{"compound": "AsAuLa", "space_group": "P3m1", "method": "r2SCAN meta-GGA", "electric field gradient (EFG) V_zz at lanthanum nuclei [×10²¹ V/m²]": 5.72, "EFG asymmetry parameter η at the La site": 0.00, "unsigned quadrupole coupling constant (QCC) of La [MHz]": 28.5, "max. NQR freq. (La) [MHz]": 6.10, "electric field gradient (EFG) V_zz at arsenic nuclei [×10²¹ V/m²]": -10.6, "EFG asymmetry parameter η at the As site": 0.00}
{"compound": "La2Rh4ScSn3", "space_group": "P-4m2", "system": "Sn-119 Moessbauer spectrometry", "method": "r2SCAN meta-GGA", "average isomer shift relative to CaSnO3 or SnO2 [mm/s]": 1.64}
{"compound": "Ta3S5", "space_group": "P1", "method": "r2SCAN meta-GGA", "shear elastic modulus [GPa]": 68.9, "E [GPa]": 168, "Poisson ratio (ν)": 0.22, "density [g/cm3]": 8.05, "bulk modulus under hydrostatic loading [GPa]": 94.6, "universal anisotropy index A^U": 0.31}
{"compound": "CuLa2Mg4Pt", "space_group": "Amm2", "method": "r2SCAN meta-GGA", "remark": "metallic, and in good metals electrons carry most of the heat", "Pugh ratio (K/G)": 1.97, "longitudinal sound velocity [km/s]": 4.08, "speed of sound (transverse waves) [km/s]": 2.25, "average sound velocity [km/s]": 2.50, "Debye temperature θ_D [K]": 260, "theoretical minimum κ_L [W m⁻¹ K⁻¹]": 0.58}
{"compound": "C6H5IN2O2", "space_group": "P-1", "method": "r2SCAN+rVV10", "number of electrons in occupied 2p states per C atom": 2.7, "band center ε_2p − E_VBM of occupied C states [eV]": -5.26, "number of electrons in occupied 1s states per H atom": 0.6, "band center ε_1s − E_VBM of occupied H states [eV]": -6.70, "number of electrons in occupied 2p states per O atom": 4.4, "band center ε_2p − E_VBM of occupied O states [eV]": -4.24}
{"compound": "C14 Cr2Nb", "measured": "Cr2Nb (Fd-3m): formation enthalpy -5 kcal/mol, or -0.0723 eV/atom (298 K)", "method": "r2SCAN meta-GGA", "formation energy from the elements [eV per atom]": 0.17}
{"compound": "L12 TaCo3", "space_group": "Pm-3m", "measured": "density 12.25 g/cm³ (α, Cu3Au type, X-ray density, metastable phase, X-ray diffraction)", "method": "r2SCAN meta-GGA", "shear elastic modulus [GPa]": 90.6, "E [GPa]": 243, "Poisson ratio (ν)": 0.34, "density [g/cm3]": 12.5, "bulk modulus under hydrostatic loading [GPa]": 251, "universal anisotropy index A^U": 4.3}
{"compound": "Ag2F6KY", "space_group": "R3", "method": "r2SCAN meta-GGA", "energy above hull (E_hull) [meV/atom]": 89, "cohesive energy (E_coh) [eV per atom]": 4.39, "density [g/cm3]": 4.39}
{"compound": "Al4CN3Ti8", "space_group": "P-3m1", "method": "r2SCAN meta-GGA", "real part of the relative permittivity at 633 nm": 6.5, "optical dielectric constant (imaginary part, 633 nm)": 15}
{"compound": "C14H16CuN6S2", "space_group": "Cmc21", "method": "r2SCAN+rVV10", "local magnetic moment on Cu [Bohr magnetons]": 0.65}
{"compound": "C17H16N4S", "space_group": "P-1", "method": "r2SCAN+rVV10", "average net Bader charge per C atom [e]": 0.15, "average net Bader charge per H atom [e]": 0.11, "average net Bader charge per N atom [e]": -1.12, "average net Bader charge per S atom [e]": 0.11}
{"compound": "C22H30N2O12", "space_group": "P-1", "method": "r2SCAN+rVV10", "Pugh ratio (K/G)": 2.29, "longitudinal sound velocity [km/s]": 4.56, "speed of sound (transverse waves) [km/s]": 2.39, "average sound velocity [km/s]": 2.67, "Debye temperature θ_D [K]": 393, "theoretical minimum κ_L [W m⁻¹ K⁻¹]": 1.3}
{"compound": "As2BaBi", "space_group": "C2/m", "method": "r2SCAN+rVV10", "real part of the relative permittivity at 633 nm": 12, "optical dielectric constant (imaginary part, 633 nm)": 16}
{"compound": "Ce5Ta2O12", "space_group": "C2/m", "method": "r2SCAN+U", "V/N [A^3/atom]": 15.2}
{"compound": "Li3S4TiTl", "space_group": "P-43m", "method": "r2SCAN+rVV10", "conduction-band effective mass [m_e]": 2.00}
{"compound": "CaP2N4", "space_group": "Cc", "method": "r2SCAN shifted to the HSE06 gap", "refractive index along the b axis at 589 nm": 2.01, "n at 589 nm along the indicatrix axis 12° from the crystallographic c axis": 2.03, "RI at 589 nm (vibration direction 27° from a)": 2.08}